When orthorhombic Au$_{2}$PtTi (Pmmn, orthorhombic) is calculated with r²SCAN, the mean atomic volume is 16.2 Å³/atom. We ran r²SCAN on hexagonal TlHg$_{6}$Tm (P$\bar{6}$m2, hexagonal) and found that its mean atomic volume is 24.6 Å³/atom.